DFT results

Crystal & Symmetry & Case & Method & Remark & Result \\
\hline
AgGaSSe & Cc, #9 & - & mBJ & - & hole mass (harmonic mean over directions) 0.581 m_e \\
WMoS$_{3}$Se & P3m1, #156 & +1.5% uniaxial strain parallel to [1$\bar{1}$00] & GFN1-xTB (tight binding) & - & hole mass (harmonic mean over directions) 0.767 m_e; energy relative to the unstrained cell 1.958 meV/atom; uniaxial stress, positive in tension 2.326 GPa \\
Pb$_{2}$ZrHfO$_{6}$ & Pmm2, #25 & biaxially strained by -2% in the (001) plane & PBEsol & doubtful & hole mass (harmonic mean over directions) 0.518 m_e \\
strontium titanate & R3m, #160 & cell parameters taken from BaTiO$_{3}$ & PBEsol & - & hole mass (harmonic mean over directions) 1.343 m_e \\
BiAsSe2Te & R3m & - & GLLB-SC & - & hole mass (harmonic mean over directions) 0.175 m_e \\
BiSb3Te6 & - & sheet, +1% biaxial strain in its plane & RPBE+D3 & - & hole mass (harmonic mean over directions) 0.531 m_e \\
Al$_{3}$As$_{2}$Sb & I$\bar{4}$m2, #119 & - & r2SCAN+D3(BJ) & - & hole mass (harmonic mean over directions) 0.242 m_e \\
GaB$_{7}$N$_{8}$ & Imm2, #44 & - & rev-vdW-DF2 & - & hole mass (harmonic mean over directions) 0.806 m_e \\
TaSbO$_{5}$ & Amm2, #38 & - & PBEsol & - & hole mass (harmonic mean over directions) 1.992 m_e \\
GeSi$_{3}$O$_{8}$ & C2/m, #12 & biaxially strained by +1% in the (100) plane & PBE & - & hole mass (harmonic mean over directions) 1.299 m_e; energy relative to the unstrained cell 2.524 meV/atom; mean in-plane stress, positive in tension 5.114 GPa \\
SiGe & C2/c, #15 & under an applied pressure of 1 GPa & PBEsol & - & hole mass (harmonic mean over directions) 0.152 m_e \\
MgGeNP & P3m1, #156 & uniaxially strained by +2% along [11$\bar{2}$0], zero transverse strain & LAK & - & hole mass (harmonic mean over directions) 0.392 m_e \\
Pb$_{2}$ZrSnSe$_{6}$ & Cm, #8 & - & r2SCAN & - & hole mass (harmonic mean over directions) 1.122 m_e \\
Na$_{5}$ClBr$_{4}$ & I4/mmm, #139 & - & PBEsol+D3 & - & hole mass (harmonic mean over directions) 1.099 m_e \\
Sc$_{2}$InGaO$_{6}$ & Cm, #8 & +0.75% uniaxial strain parallel to [010] & r2SCAN & doubtful & hole mass (harmonic mean over directions) 1.637 m_e \\
InGaN2 & Cm & -1.5% uniaxial strain along [001] & r2SCAN+D3(BJ) & - & hole mass (harmonic mean over directions) 0.266 m_e \\
MoSSe & - & freestanding sheet & PBEsol & - & hole mass (harmonic mean over directions) 0.653 m_e \\
Mg2Hg2S3Se & R3m & on the lattice of Cd2Hg2S3Se & PBE & - & hole mass (harmonic mean over directions) 0.234 m_e \\
hafnium titanate & P2$_{1}$, #4 & +1% uniaxial strain parallel to [100] & LDA & doubtful & hole mass (harmonic mean over directions) 2.781 m_e \\
tetragonal ordered Ba$_{0.5}$Sr$_{0.5}$TiO$_3$ & P4/mmm & on the lattice of BaSrHf2O6 & GLLB-SC & doubtful & hole mass (harmonic mean over directions) 1.533 m_e \\
Ruddlesden-Popper strontium orthostannate & I4/mmm, #139 & biaxially strained by +1% in the (001) plane & r2SCAN & - & hole mass (harmonic mean over directions) 1.397 m_e; energy relative to the unstrained cell 1.877 meV/atom; mean in-plane stress, positive in tension 2.228 GPa \\
Y2GeSiO7 & Cm & -0.75% biaxial strain in the (010) plane & PBE & doubtful & hole mass (harmonic mean over directions) 3.140 m_e \\
HfSn$_{2}$GeO$_{8}$ & Cmm2, #35 & -1.5% uniaxial strain parallel to [100] & LDA & - & hole mass (harmonic mean over directions) 1.534 m_e; energy relative to the unstrained cell 3.046 meV/atom; uniaxial stress, positive in tension -5.405 GPa \\
BaSrHfZrO$_{6}$ & P4/nmm, #129 & +3% shear, axes [001] and [110] & PBEsol & doubtful & hole mass (harmonic mean over directions) 1.237 m_e \\